Si vacancy near the Si3N4/Si(111) interface, 4.6 Å into the Si from interface 1, Si coordination 4; hybrid DFT (HSE06) (remark: one site in one model; one charge is only metastable; a nearby site is lower; a lower state of another sort isn't counted; this method missed its lab check); vertical level above valence band of Si (charge +2 to +1): -0.18 eV; relaxation energy after the vertical transition (charge +2 to +1): 0.15 eV; mass-weighted displacement ΔQ between the charge states (+2/+1): 1.8 amu^½ Å
H_i near the SiO2/Si(001) interface at a biaxial strain of ε = +1.5%, within amorphous SiO2, 1.2 Å off interface 1, attached to 1 Si in charge state q = +1, to 1 H in charge state q = -1; hybrid DFT (HSE06) (remark: one site in one model; one charge is only metastable; includes a wider rearrangement of the stack; its rebonding leaves an atom further out short of a bond; the H stays a proton, with its electrons on the stack's own atoms; this method missed its lab check; includes rebonding); vertical level above valence band of Si (charge 0 to +1): 0.20 eV; relaxation energy after the vertical transition (charge 0 to +1): 1.05 eV; mass-weighted displacement ΔQ between the charge states (+1/0): 11.2 amu^½ Å